## Ga_i in amorphous Ti42Si8N50, relaxation started from the biggest holes in the network, averaged over sites
PBEsol on r²SCAN geometries results
remark: the same calculation in r2SCAN missed its lab check; a learned potential made the glass; the glass settled further at some sites; other atoms move most in some hops; single hops understate the barrier to diffusion
min Em (single hop): 1.83 eV
solution energy at the transition state of the lowest-barrier hop (bulk Ga reference): 1.93 eV

## Ga vacancy near the interface of coherently strained Al0.25Ga0.75N on GaN(0001), 1.0 Å into Al0.25Ga0.75N from interface 2, the N-polarity (000-1) surface of GaN adjoining Al0.25Ga0.75N, 4 N first neighbours
r2SCAN results
remark: one site in one model; the defect moves or rebonds away from this site; not converged with the cell's size; a broken-symmetry spin state; the same calculation in HSE06 missed its lab check
effective correlation energy U for defect charge q = +2: -0.77 eV

## CH3CH2NH2(ads) on CoSi2(110) with Co/Si termination
detailed balance with unit sticking on r²SCAN+rVV10//rev-vdW-DF2 results
remark: the same calculation in rev-vdW-DF2 missed its lab check on binding energies
log10 of the rate constant for desorption in s⁻¹ at 200 °C: 3.4
log10 of the rate constant for desorption in s⁻¹ at 300 °C: 5.7
log10 of the rate constant for desorption in s⁻¹ at 400 °C: 7.3

## gaseous BMe2(CH2SiMe3), name: dimethyl(trimethylsilylmethyl)borane
binary-encounter-Bethe (BEB) theory on G0W0 levels//ωB97X-D3(BJ) results
remark: not checked against measurements
σ_ion (total, electron impact, 100 eV): 23.8 Å²
σ_ion (total, electron impact, 200 eV): 18.4 Å²
σ_ion (total, electron impact, 500 eV): 10.5 Å²
σ_ion (total, electron impact, 1000 eV): 6.32 Å²

## interstitial C at the Σ7 (321)[-111] symmetric tilt grain boundary in bcc W, one C atom per 0.38 nm² of boundary, pulled along its normal at 0 K with the lateral lattice held, 60-site bicrystal 5.5 Å across at its narrowest with boundaries 13 Å apart, strain counted from the clean bicrystal's length
r2SCAN results
remark: not fully relaxed
largest void radius r_void to the nearest atomic center at ε = 21%: 3.0 Å
largest lateral slip between neighbouring atoms at 21% strain: 2.0 Å

## bixbyite In2O3 in Ia-3, #206, Sn–O defect pair (Sn_In–O_i), most stable configuration of each charge state
DD-r²SCAN results
remark: not checked against measurements
trap level Et − Ev (1+/1−): 2.49 eV
pressure coefficient of the (+1/-1) transition level relative to the valence band maximum: -3 meV/GPa
d[EC − ε(+1/-1)]/dP: 38 meV/GPa

## O vacancy with added Cl near the amorphous SiO2/amorphous InGaZnO4 interface, 5.6 Å deep in a-SiO2, measured from interface 1
HISS results
remark: one site in one model; not checked against measurements
binding energy with respect to atomic Cl (positive = exothermic binding), q = +1 → +1: 4.78 eV

## F_O in amorphous In-Ga-Zn-O (In:Ga:Zn = 1:3:6)
HSE06 results
remark: a learned potential made the glass; not checked against measurements; a lower hop is often missed; one hop doesn't show how mobile it is
σ_site of the lowest single-jump barrier for F migration, charge +1: 0.54 eV

## amorphous In-Ga-Zn oxide (In:Ga:Zn = 10:1:1), In atom (bonded to 5 O and 1 H; to 5 O without the defect; 2.08 Å from the defect) at an O vacancy holding two H (charge 0; as two H on metals; the missing O was bonded to 2 Ga and 1 Zn; nearest metals Ga at 1.6 Å, Ga at 2.1 Å, Zn at 2.1 Å, Ga at 3.2 Å and In at 3.5 Å)
HSE06 on r²SCAN geometries results
remark: such values missed their lab check, which had only other elements; a learned potential made the glass; includes a lasting rearrangement of the glass
¹¹⁵In C_Q: -241 MHz

## F-43m InSb containing 4.5×10²⁰ cm⁻³ of Si_Sb defects (3.12% of Sb sites), periodic dopant array, charge state q = 0, cell fixed to the undoped r2SCAN+rVV10 lattice, no SOC
TASK on r²SCAN geometries results
remark: the same calculation in HSE06 missed its lab check
theoretical Δ(EC − EV) on doping for the host-like band edges: 0.010 eV

## perovskite SrZrO3 with 1 Zn for Zr and 2 La for Sr in 8 formula units, lowest arrangement found, stress-free, space group P1, pseudocubic axes a ≤ b ≤ c
PBEsol results
remark: the same calculation in PBEsol on the r2SCAN+rVV10 structure missed its lab check
aa component of the electronic dielectric tensor: 4.71
ion-clamped dielectric constant along b: 4.78
ε∞ (E ∥ c): 4.76

## m-ZrO2, Si–Sr defect pair (Si_Zr–Sr_Zr), charge -1, spin 1/2, about C1 symmetry, nucleus: Zr with 7 O at 2.03 to 2.24 Å, 2.21 Å from the atom with the most spin
PBEsol on HSE06 geometries results
remark: this charge is never the stable one
⁹¹Zr nuclear quadrupole coupling constant (NQCC): 29.4 MHz
N↑ − N↓ in the atom's Voronoi cell: -0.006 electrons

## NH-terminated TiN(111) with NH at every N site of the next layer, reaction N-Ti(C5H5)(NMe2)2* + NH3 → N-Ti(C5H5)(NH2)(NMe2)* + HNMe2 (co-reactant's ligand exchange; following N-H* + TiCp(NMe2)3 → N-Ti(C5H5)(NMe2)2* + HNMe2; the grafted Ti is bonded to one N of the surface), surface supercell of 0.93 nm²
rev-vdW-DF2//r²SCAN+rVV10 results
remark: r2SCAN+rVV10 missed its lab check on barriers; a higher saddle may lie on the way
activation energy from the adsorbed state: 1.17 eV
ETS relative to separated reactants: 0.72 eV
reverse activation barrier measured from the adsorbed final state: 1.02 eV

## 2H-AlN, Mn substituting for Al, charge +1, spin 3/2, about Cs symmetry, nucleus: Al with 4 N at 1.87 to 1.94 Å, 3.05 Å from the atom with the most spin, mean of 2 alike
r²SCAN on HSE06 geometries results
remark: the isotropic part lacks core polarization
isotropic component of the aluminum-27 hyperfine interaction: 3.82 MHz
²⁷Al anisotropic hyperfine constant b (A∥ = a + 2b): 0.81 MHz

## monoclinic Ga2O3, Mg–S defect pair (Mg_Ga–S_O), charge +3, on the O site with 3 Ga at 1.84 to 1.94 Å and the Ga site with 6 O at 1.94 to 2.07 Å, atom: O with 1 S at 1.61 Å, 1 Ga at 1.94 Å and 1 Mg at 2.20 Å, 1.6 Å from the defect
PBEsol ΔSCF on r²SCAN geometries results
remark: such values missed their lab check
O 1s BE shift referenced to the same crystallographic site in the pristine host: 2.89 eV
O 1s core-level shift with respect to the site-averaged pristine bulk value: 2.67 eV

## amorphous In-Zn oxide (In:Zn = 1:2), O atom (neighbours Zn at 1.93 Å (which has 4 O), Zn at 1.96 Å (4 O), In at 2.16 Å (6 O), Zn at 2.28 Å (5 O); 3.98 Å from the defect) at an O vacancy (charge 0; the missing O was bonded to 1 In and 3 Zn; nearest metals Zn at 1.5 Å, Zn at 1.7 Å, Zn at 1.8 Å, In at 2.8 Å and In at 2.9 Å)
LAK on r²SCAN geometries results
remark: such values missed their lab check; a learned potential made the glass
¹⁷O quadrupolar coupling constant C_Q: 1.79 MHz
electric-field-gradient (EFG) asymmetry η: 0.25

## amorphous mixed oxide of indium, gallium and zinc in the atomic proportions 2:1:3, O atom (bonded to 2 In and 2 Zn; 2.63 Å from the defect) at an O vacancy holding two H (charge +2; as one H on metal and a hydroxyl; the missing O was bonded to 3 In and 1 Zn; nearest metals In at 2.1 Å, In at 2.1 Å, Zn at 2.5 Å, In at 2.6 Å and Zn at 3.2 Å)
r2SCAN results
remark: not checked against measurements; a learned potential made the glass; without the cell's charged background, about 0.2 eV higher per unit of positive charge; with the core hole its sign may differ
initial-state ΔBE(O 1s) vs. the O mean in the defect-free film: 0.80 eV
ΔEB(O 1s, initial state) with respect to the same site in the defect-free cell: 0.23 eV

## amorphous mixed oxide of indium, gallium and zinc in the atomic proportions 2:3:1, Ga atom (neighbours O at 1.81, 1.84, 1.84 and 1.94 Å; nearest metal Ga at 2.71 Å; 2.72 Å from the defect) at an O vacancy (charge +2; the missing O was bonded to 2 Ga and 1 Zn; nearest metals Zn at 2.2 Å, In at 2.5 Å, Ga at 2.7 Å, Ga at 3.0 Å and Zn at 3.2 Å)
HSE06 on r²SCAN geometries results
remark: such values missed their lab check; a learned potential made the glass
C_Q (e²qQ/h) of ⁷¹Ga: 22.0 MHz
electric-field-gradient (EFG) asymmetry η: 0.04

## HfCp(NMe2)3 adsorbed on bare wurtzite ZnO(10-10), adsorbed as the whole molecule, 0.54 per square nanometre
ωB97M-V//r²SCAN+rVV10 results
remark: not checked against measurements; partly dissociated, with a bond stretched by over 18%
electronic adsorption energy ΔE_ads, exothermic negative: -3.18 eV

## F diffusion along the [1-100] symmetric tilt boundary with a (11-22) boundary plane in hcp Ru
r2SCAN results
remark: this method missed its lab check
Ea along [1-100], with any defect formation energy included: 2.48 eV
Ea along [11-2-3], with any defect formation energy included: 1.75 eV
minimum activation energy over directions, referenced to bulk diffusion: -0.19 eV
activation enthalpy of s·δ·Dgb relative to volume diffusion, lowest-energy direction: -1.17 eV

## amorphous In-Zn oxide (In:Zn = 1:1), O atom (bonded to 3 In and 1 Zn; 2.14 Å from the defect) at an O vacancy with one H 3.4 Å away (charge -1; as H on metal; the missing O was bonded to 3 In and 1 Zn; the metals nearest to the vacant site are Zn at 1.6 Å, In at 1.9 Å, In at 1.9 Å, In at 2.8 Å and In at 3.4 Å)
LAK on r²SCAN geometries results
remark: such values missed their lab check; a learned potential made the glass; it may ionize in a larger cell; metals trap two of the electrons, and in HSE06 such forms are almost never as stable as charge +1
¹⁷O quadrupolar coupling constant C_Q: 3.25 MHz

## monoclinic HfO2(-111) hydroxylated to 2.3 bridged and 2.3 terminal OH groups/nm², O atom (in C8H19HfO3; bonded to H and Hf, and to Hf of the surface) of the adsorbed product of the step O-Hf(OtBu)3* + H2O → O-Hf(OH)(OtBu)2* + tBuOH (earlier: Hf(OtBu)4 binds at O-H and loses OtBu as tBuOH), surface coverage 0.76 nm⁻²
HSE06 ΔSCF on r²SCAN+rVV10 geometries results
remark: not checked against measurements; the product may have lower forms
EB(O 1s) − EB(O 1s of O bonded to 2 H in gas-phase H2O): -2.51 eV

## tetragonal GeO2, Mn substituting for Ge, charge -1, spin 2, about D2h symmetry, nucleus: O with 2 Ge at 1.81 Å and 1 Mn at 2.04 Å, 2.04 Å from the atom with the most spin, mean of 2 alike
PBEsol on HSE06 geometries results
isotropic hyperfine interaction with the oxygen-17 nucleus: -27.9 MHz
anisotropic part b of the ¹⁷O hyperfine interaction (A∥ = a_iso + 2b): -0.69 MHz
¹⁷O CQ: 6.91 MHz
N↑ − N↓ in the atom's Voronoi cell: 0.055 electrons

## NiF2(110) slab, reaction Ni(hfac)2* → Ni vacancy + Ni(hfac)2(g) at a top Ni atom (originally bonded to 5 F), cell area 1.20 nm²
HSE06-D3(BJ)//r²SCAN+rVV10 results
remark: not checked against measurements; a structure isn't fully relaxed; another spin state is close in energy; crowded by its periodic images
energy cost of releasing the etch product from the surface into the gas phase: 3.32 eV

## Cu in Fm-3m, Zr-Cl pair (Zr on Cu's site and Cl on Cu's site), 108-site supercell, 4.00 Å apart, on lattice sites 3.57 Å apart, sharing no host neighbours
r2SCAN results
shortest Cl-Cu interatomic distance: 2.40 Å
offset Δr(Cl) from the lattice site: 0.38 Å

## the gas-phase ligand exchange Al(CH3)2Cl + SiH(CH3)3 → AlH(CH3)2 + SiCl(CH3)3
transition-state theory with Eckart tunneling on ωB97M-V//ωB97X-D3(BJ) results
remark: not checked against measurements
log10 of the reaction efficiency k/k_coll at 100 °C in the high-pressure limit: -15.6
log10 of the reaction efficiency k/k_coll at 200 °C in the high-pressure limit: -13.6
log10 of the reaction efficiency k/k_coll at 300 °C in the high-pressure limit: -12.3
log10 of the reaction efficiency k/k_coll at 400 °C in the high-pressure limit: -11.3

## hydroxylated α-Al2O3(0001), with 15.3 bridging OH per nm², reaction O-H* + Y(MeCp)3 → O-Y(MeCp)2* + MeCpH (first ligand exchange), 1.37 nm² cell
r²SCAN+rVV10 results
transition-state Hirshfeld charge of the reacting yttrium atom: 0.75 e
highest occupied level of the slab relative to the vacuum level after the reaction and removal of any gaseous product: -4.83 eV
lowest unoccupied energy level of the product slab with respect to vacuum, without any gaseous by-product: -1.83 eV
outward dipole moment change Δμ per cell after the reaction step, relative to the surface before it, excluding any gas-phase product: -0.89 e Å

## an intermediate of the gas-phase protolysis Rh(hfac)(CO)2 + (CH3)2NNH2 → Rh(CH3N(CH3)NH)(CO)2 + Hhfac, singlet, whose only reacting bonds are the old H-N and the new Rh-N; Hhfac: hexafluoroacetylacetone (enol), hfac: hexafluoroacetylacetonate
ωB97X-D3(BJ) results
d(H–O) for the bond formed by the reaction: 1.56 Å
Mayer bond order for the hydrogen–oxygen bond established in the course of the reaction: 0.21

## amorphous mixed oxide of indium, gallium and zinc in the atomic proportions 3:2:1, O atom (neighbours Ga at 1.85 Å (which has 4 O), Zn at 1.95 Å (4 O), In at 2.14 Å (6 O); 2.57 Å from the defect) at interstitial H (charge -1; as H on metal; nearest metals In at 1.8 Å, Ga at 2.0 Å, Zn at 2.0 Å, Ga at 2.8 Å and Ga at 3.1 Å)
r2SCAN results
remark: not checked against measurements; a learned potential made the glass; usually not the lowest form at this charge; without the cell's charged background, about 0.2 eV higher per unit of positive charge; with the core hole its sign may differ
initial-state ΔBE(O 1s) vs. the O mean in the defect-free film: -0.42 eV
ΔEB(O 1s, initial state) with respect to the same site in the defect-free cell: -0.65 eV

## amorphous mixed oxide of indium, gallium and zinc in the atomic proportions 1:3:2, O atom (bonded to 1 In and 2 Ga; 3.98 Å from the defect) at interstitial H (charge -1; as a hydroxyl; nearest metals Zn at 2.4 Å, Zn at 2.4 Å, Zn at 2.4 Å, Ga at 2.6 Å and In at 2.7 Å)
r2SCAN results
remark: not checked against measurements; a learned potential made the glass; metals trap two of the electrons, and in HSE06 such forms are almost never as stable as charge +1; includes a lasting rearrangement of the glass; without the cell's charged background, about 0.2 eV higher per unit of positive charge; with the core hole its sign may differ
initial-state ΔBE(O 1s) vs. the O mean in the defect-free film: 0.12 eV
ΔEB(O 1s, initial state) with respect to the same site in the defect-free cell: -0.33 eV

## Ge dangling bond (backed by three O) with added OH near the interface of nitrided GeO2 on Ge(001), 5.1 Å deep in a-GeO2, measured from interface 1
HSE06 results
remark: one site in one model; the defect moves or rebonds away from this site; the site was built around H, so may be tight; a lower structure may be missing; not checked against measurements
binding energy (bound if positive) w.r.t. the free OH radical, p-type limit with EF at the VBM of Ge: 4.06 eV
passivation energy relative to a free OH radical (positive for binding), mid-gap Fermi level in Ge: 4.39 eV

## Ir(111) covered by a quarter monolayer of fcc-hollow O in a (2×2) structure, band of the skeletal bend at CH bonded to two C and Ru (mixed with the bend of CH bonded to two C and Ru; the 2nd highest in wavenumber of 3 such; one mode per cell) at the reacting site after the step Ru(EtCp)2 → C14H17Ru* + H* (Ru(EtCp)2 dissociates at a C-H bond of an ethyl's CH3), simulation cell of 1.0 nm²
r²SCAN+rVV10 results
remark: the product may have lower forms
contribution of the assigned motion to the band: 39 %